Formula; Case; Theory; Remark; C Bader charge (ground state) [e]; net Bader charge of the core-ionized carbon atom, core-hole charge included [e]; Increase in the adsorbate's Bader electron population with the core hole (an overestimate of the charge transfer)
amorphous SiO2 with 4.1 OH groups/nm²; "C atom (in C2H5Ga; bonded to 3 H and C) of the adsorbed product of the step O-H* + O-GaEt2* → (O)2GaEt* + C2H6 (earlier: GaEt3 binds at O-H and loses Et as C2H6), θ = 0.69 nm⁻²"; r²SCAN on r²SCAN+rVV10 geometries; "one small patch, and a learned potential made the glass; the surface is metastable, as it has a lower form; the product may have lower forms"; 0.01; -1.09; 0.12